Computed values

[r2SCAN with half a core hole] amorphous InGaZnO₄ generated with a cooling rate of 3 K/ps, O atom (neighbours Ga at 1.86 Å (which has 5 O), In at 2.10 Å (5 O), In at 2.10 Å (5 O); 2.57 Å from the defect) at an O vacancy (charge 0; the missing O was bonded to 3 In and 1 Zn; nearest metals In at 1.4 Å, In at 2.0 Å, In at 2.7 Å, Zn at 2.7 Å and Ga at 3.1 Å), broadening of 1 eV, energy axis shifted so the ZnO peak matches experiment (remark: not checked against measurements; a learned potential made the glass; it may ionize in a larger cell): O K-edge σ_abs at peak 1 of 4 = 0.67 Mb, peak absorption cross section at the oxygen K edge (2nd peak out of 4) = 0.93 Mb, photoabsorption cross-section σ at the 3rd of 4 O K-edge peaks = 0.87 Mb, O K-edge XAS peak cross-section (peak 4 of 4) = 0.42 Mb
[r2SCAN on r2SCAN+rVV10 geometries] Ir(111), with a quarter layer of O in fcc hollows (2×2), N atom (in C3CoNO4; bonded to O and Co, and to Ir of the surface) of reacted Co(CO)3(NO) (split into C2CoNO3 (on Ir) and CO (on Ir and O)), coverage 0.98 per nm² (remark: other products may be lower): ground-state Bader charge of N = 0.02 e, Bader charge on N in the core-hole state, including the charge of the hole = -0.41 e, core-hole-induced increase in the adsorbate's Bader electron count (overestimates CT) = 1.05
[transition-state theory on r2SCAN+rVV10] As₂Se₃ with an amorphous structure, reaction Se-Se + H2O → Se-OH + H-Se of one molecule with one Se-Se bond, at one 2.36 Å bond picked for a low product, with the attacked Se bonded to 1 Se and 1 As, and the leaving Se to 1 Se and 1 As at an angle of 108° to the bond (remark: not checked against measurements; a learned potential made the glass; other bonds change too; the highest of 2 saddles; a higher saddle may lie on the way; no tunnelling or back reaction): log10 prefactor (s⁻¹, incl. ZPE term, 25 °C) = 13.4, log₁₀ k (k in s⁻¹, from the reactant complex, 400 °C) = -5.5, log10(r/s⁻¹) for the per-bond rate r at 400 °C and an equilibrium gas pressure of 1 bar = -8.2, log10 prefactor (s⁻¹, incl. ZPE term, 400 °C) = 12.1, log₁₀ k (k in s⁻¹, from the reactant complex, 900 °C) = 1.6, log10(r/s⁻¹) for the per-bond rate r at 900 °C and an equilibrium gas pressure of 1 bar = -2.4
[RPBE on r2SCAN+rVV10 geometries] Ta on free-standing pristine 1L 1H-MoS₂ under +6% biaxial strain (tensile) (remark: the same calculation in r2SCAN+rVV10 missed its lab check; the top is a crossing of two electronic states): ΔETS for atom permeation, referenced to the gas-phase atom = -3.86 eV
[DD-PBE0 on HSE06 geometries] cubic magnesium monoxide (Fm3̄m), sodium–nitrogen defect pair (Na_Mg–N_O), charge 0, spin 1, about C2v symmetry, nucleus: Mg with 5 O at 1.99 to 2.09 Å and 1 N at 2.19 Å, 2.19 Å from the atom with the most spin: ²⁵Mg NQCC = 3.18 MHz, spin density integrated over the atom's Voronoi cell = 0.027 electrons
[dielectric-dependent r2SCAN hybrid on r2SCAN geometries] cubic elemental silicon (Fd3̄m), substitutional Te on the Si site at the 90° Shockley partial dislocation, Burgers vector 1/6⟨112⟩, line along ⟨110⟩, glide plane (111), core structure: glide set, with the single-period reconstruction, one defect per 15.4 Å of line (remark: the same calculation in r2SCAN missed its lab check; the clean core has a lower form, which was corrected for): binding energy to the dislocation (positive = attractive) for a mid-gap Fermi level, charge state 0 at the core and +2 in the bulk = 1.10 eV
[DFT (r2SCAN)] wurtzite AlN (P63mc), Ga on Al's site next to interstitial N, charge +3: N Bader charge (one atom, 1.2 Å from the defect center) = -0.15 e, N Bader charge (one atom, 1.6 Å from the defect center) = -0.40 e, N Bader charge (one atom, 2.0 Å from the defect center) = -2.10 e, N Bader charge (one atom, 2.4 Å from the defect center) = -2.13 e, N Bader charge (one atom, 2.5 Å from the defect center) = -2.14 e, N Bader charge (one atom, 2.8 Å from the defect center) = -2.33 e
[PBEsol ΔSCF on r2SCAN+rVV10 geometries] hydroxylated bixbyite In₂O₃(111) substrate with 3.4 × 10¹⁴ bridging OH groups/cm², surface In atom (bonded to 5 O, and to F of the adsorbate; 1.4 Å below the adsorbate-free surface's top heavy atom; one of 2 alike) beside the adsorbed product of the step O-H* + WF6 → O-WF5* + HF, adsorbed at a surface density of 0.56 × 10¹⁴ per cm² (remark: its lab check passed, but had no case like this; the product may have lower forms): indium 3d5/2 core-electron binding energy shift (ΔCEBE) from the same level in the substrate = 0.32 eV
[PBE0-D3(BJ)//ωB97X-D3(BJ)] an intermediate of the gas-phase ligand exchange MoCp2Cl2 + SiH3N(CH3)2 → Mo(N(CH3)2)Cp2Cl + SiH3Cl, singlet, whose only reacting bonds are the old Si-N and the new Mo-N (remark: not checked against measurements): ΔH(298 K) relative to separated reactants = 76.9 kJ mol⁻¹
[r2SCAN-D4//ωB97X-D3(BJ)] gaseous Ni(OH)(dmamp), name: (1-dimethylamino-2-methyl-2-propoxo)(hydroxo)nickel (remark: not checked against measurements): ionisation energy (vertical) = 7.71 eV, adiabatic ionisation energy = 7.30 eV, EA_vert = 0.23 eV, adiabatic electron affinity (EA_a) = 0.47 eV, VDE of the anion = 1.00 eV
[HSE06 on r2SCAN geometries] Ga atom inserted into amorphous La₂Si₂O₇, εF = Eg/2, referenced to the VBM (remark: not checked against measurements; a learned potential made the glass): energetically favoured charge state = 3 e
[HSE06 on r2SCAN geometries] amorphous oxide of In and Zn in the atomic ratio 1:5, Zn atom (bonded to 4 O; 2.57 Å from the defect) at interstitial H (charge +1; as a hydroxyl; nearest metals Zn at 2.3 Å, Zn at 2.3 Å, Zn at 2.6 Å, Zn at 2.6 Å and Zn at 2.7 Å) (remark: such values missed their lab check; a learned potential made the glass; the sign means little, as η is near 1): QCC C_Q for Zn-67 = -23.5 MHz
[RPBE//rev-vdW-DF2] the reaction WOCl4* → WOCl3* + Cl* on Si-terminated tetragonal WSi2(112) precovered with 4.8 CH3 per nm², 1.24 nm² cell (remark: includes a transfer of charge that depends on the cell, and is probably overstated; the surface itself rearranges; the layer rearranges into a higher form than its reference, and a lower one may exist; DFT didn't follow the whole path): reaction barrier measured from the adsorbed reactant = 2.84 eV
[hybrid DFT (HSE06)] near-interface Si vacancy bearing 2 H atoms in the Si₃N₄/Si(001) stack, at a depth of 1.2 Å in the Si from interface 1 (remark: one site in one model; the defect moves or rebonds away from this site; includes a wider rearrangement of the stack; not checked against measurements): binding energy of 2 H relative to free atoms (positive = bound), in charge state +2 before and after = 6.40 eV, binding energy of 2 H relative to free atoms (positive = bound), in charge state +1 before and after = 6.79 eV
[HISS] near-interface V_Mo in a-HfO₂/1L MoS₂, monolayer MoS₂ side of interface 2, 3.1 Å in, site with 6 S neighbours (remark: one site in one model; the carrier is trapped on other atoms nearby; not converged with the cell's size; a broken-symmetry spin state; the same calculation in HSE06 missed its lab check): Hubbard U of the defect level, U_eff, with q = +2 as the middle charge state = 0.02 eV, Hubbard U of the defect level, U_eff, with q = +1 as the middle charge state = 0.62 eV
[ωB97M-V//r2SCAN+rVV10] α-AlF3(01-12) at its fivefold site, ligand transfer F* + SiBr4 → Br* + SiFBr3, which hands Br to a top Al atom (originally bonded to 5 F), 1.92 nm² cell (remark: not checked against measurements): E_ads of the reactant prior to reaction (more negative = stronger binding) = -0.69 eV, reaction energy before product desorption, relative to the separated reactants = -0.56 eV
[transition-state theory on PBEsol] adsorbed Ag monomer on compressively strained Rh(111) (3%, biaxial) (remark: not checked against measurements): surface-diffusion hop rate per path, lowest-barrier direction, 25 °C = 6e+10 s⁻¹
[DFT (r2SCAN)] amorphous oxide of Ga and Zn in the atomic ratio 1:5, Zn atom (bonded to 3 O; 3.54 Å from the defect) at interstitial H (charge -1; as a hydroxyl; nearest metals Zn at 2.5 Å, Zn at 2.5 Å, Zn at 2.6 Å, Zn at 2.6 Å and Zn at 2.9 Å) (remark: such values missed their lab check; a learned potential made the glass; it may ionize in a larger cell; metals trap two of the electrons, and in HSE06 such forms are almost never as stable as charge +1; includes a lasting rearrangement of the glass): QCC C_Q for Zn-67 = 14.0 MHz, asymmetry parameter η of the electric field gradient tensor = 0.82
[DFT (r2SCAN)] La atom inserted into amorphous CaMgSi₂O₆, q = +3, midgap Fermi level, mean over the most stable site in each supercell (remark: not checked against measurements; a learned potential made the glass): solution energy relative to bulk La = -4.23 eV, solution energy relative to a free La atom = -8.16 eV
[r2SCAN+rVV10] α-cristobalite SiO₂(101) surface with 4.9 single silanol groups/nm², reaction O-Zr(NEtMe)2(OH)* + H2O → O-Zr(NEtMe)(OH)2* + HNEtMe (co-reactant's ligand exchange; following O-H* + Zr(NEtMe)4 → O-Zr(NEtMe)3* + HNEtMe and then O-Zr(NEtMe)3* + H2O → O-Zr(NEtMe)2(OH)* + HNEtMe; the grafted Zr is bonded to one O and one OH of the surface), 1.63 nm² supercell: highest occupied level of the slab relative to the vacuum level before the reaction = -5.06 eV, energy of the slab's lowest unoccupied state relative to the vacuum level before reaction = -1.35 eV, μz(TS) − μz(initial surface) per cell with z pointing out of the surface = 0.46 e Å
[DFT-PBEsol] anatase TiO₂ with 4 Sb_Ti + 1 Ti vacancy per 12 f.u., stress-free P1 structure, lowest-energy arrangement identified, parent anatase axes, a ≤ b (remark: the same calculation in PBEsol on the r2SCAN+rVV10 structure missed its lab check): electronic contribution to the permittivity along a = 5.25, ion-clamped dielectric constant along b = 5.26, high-frequency dielectric constant along c = 5.11
[TASK] O vacancy near the o-HfO₂(100)/a-Al₂O₃ interface, mixed Al/Hf coordination (2 Al, 2 Hf), 0.1 Å inside a-Al₂O₃ from interface 2 (remark: one site in one model; a metastable level in HSE06; a lower structure may be missing; the same calculation in HSE06 missed its lab check): thermodynamic transition level (+2/+1) with respect to the valence band maximum of orthorhombic HfO₂ = 4.06 eV
[binary-encounter-Bethe (BEB) theory on G0W0 levels//ωB97X-D3(BJ)] gaseous Mo(O)Et, name: ethyloxomolybdenum (remark: not checked against measurements): electron-impact total ionization cross section (TICS) at 8 eV = 0.0829 Å², electron-impact total ionization cross section (TICS) at 10 eV = 0.602 Å², electron-impact total ionization cross section (TICS) at 12 eV = 1.37 Å², electron-impact total ionization cross section (TICS) at 15 eV = 3.01 Å², electron-impact total ionization cross section (TICS) at 20 eV = 5.91 Å², electron-impact total ionization cross section (TICS) at 30 eV = 9.83 Å²
[hybrid DFT (HSE06)] β-trisilicon tetranitride (P6₃/m), palladium-for-silicon substitution (Pd_Si), charge -1, spin 3/2, about Cs symmetry, nucleus: N with 3 Si at 1.75 Å, 2.94 Å from the atom with the most spin (remark: the ground state is unsure): isotropic ¹⁴N hfcc = 2.06 MHz, ¹⁴N dipolar HFCC A_dip (A∥ = A_iso + 2A_dip) = 0.78 MHz, e²Qq/h (¹⁴N) = -2.15 MHz, ηQ = 0.05, spin density integrated over the atom's Voronoi cell = 0.039 electrons, local s-channel spin population (PAW-sphere projection) = 0.002 electrons
[DFT (r2SCAN)] Al on Zn's site near the interface of amorphous Al2O3 on amorphous InGaZn4O7, 2.4 Å into the amorphous InGaZn4O7 from interface 2, at a site bonded to 4 O, Fermi level at the VBM of amorphous InGaZn4O7, against fcc Al and hcp Zn (remark: one site in one model; not checked against measurements): formation energy of the defect with charge q = +1 = -5.18 eV
[PBE0-D3(BJ)/SMD//B3LYP-D4 with no outer waters] the aqueous conversion of [Ce(C10H12N2O8)(OH)]²⁻ (roughly pentagonal bipyramidal, doublet, ligand bound by 2 amine N and 4 carboxyl O) to [Ce(C10H12N2O8)(OH)(H2O)]²⁻ (dodecahedral, doublet, ligand bound by 2 amine N and 4 carboxyl O), balanced by liquid water; ligand, in any protonation state: ethylenediaminetetraacetate (remark: not checked against measurements): ΔG⦵ at 25 °C = 13.4 kJ mol⁻¹
[rev-vdW-DF2//r2SCAN+rVV10] initially adsorbate-free monoclinic WO₃(001) after uptake of 1.8 HCl per nm², reaction HCl(g) → HCl(surface, split or whole), 1.08 nm² surface cell (remark: not checked against measurements): mean ΔE_rxn from zero up to this coverage = -0.75 eV, average reaction energy from 0.9 per nm² to this coverage = -0.95 eV
[LAK on r2SCAN geometries] amorphous In-Ga-Zn-O (In:Ga:Zn = 2:1:3), Zn atom (bonded to 4 O at 1.93 to 2.08 Å), quenched structure 7, no defects (remark: such values missed their lab check; a learned potential made the glass): QCC C_Q for Zn-67 = 25.5 MHz
[r2SCAN molecular dynamics] initially clean TiN(100) with 5.6 Cl atoms added per nm², recoil ejection of TiCl from the surface, single trajectory, recoil energy 8.294 eV, whole TiCl group kicked along the outward surface normal, 5 Ti–N bonds to the surface, group's Ti atom 2.25 Å below the topmost atom, 0.71 nm² cell, 0 K: outward normal displacement Δz of TiCl at 157.31 fs = 3.52 angstrom
[DFT (r2SCAN)] P-doped ZnO (P63mc, 6.25% of Zn sites substituted, 2.6×10²¹ cm⁻³), neutral dopants repeated periodically, r2SCAN lattice constants of the undoped host, site symmetry m (Cs), SOC neglected (remark: the same calculation in HSE06 missed its lab check): electron optical mass parallel to c for the rigid-band host at equal carrier concentration = 0.570 m_e, optical effective mass for E ⊥ c (pure host, rigid bands, equal electron count) = 0.592 m_e
[RPBE//r2SCAN+rVV10] bulk FeCl2 (C2/m), etch reaction FeCl2(s) + Hhfac(g) → FeCl(hfac)(g) + HCl(g) (remark: only r2SCAN+rVV10 has a lab check's verdict): net reaction energy per atom removed = 0.50 eV
[r2SCAN ΔSCF on r2SCAN+rVV10 geometries] a-Al₂O₃ (7.2 OH/nm²), Hf atom (in C16H41HfN4; bonded to 4 N, and to O of the surface) of reacted Hf(NEt2)4 (turned into C16H41HfN4 (with H from the slab, on O)), adsorbed at a surface density of 0.45 × 10¹⁴ per cm² (remark: its lab check passed, but had no case like this; one small patch, and a learned potential made the glass; the surface is metastable, as it has a lower form; its calibration, in a metal, may not carry over; other products may be lower; less sure for a transition metal in a compound): Hf 4f7/2 core ionization energy (relative to the vacuum level of the surface with no adsorbate, calibrated using one experimental peak) = 20.04 eV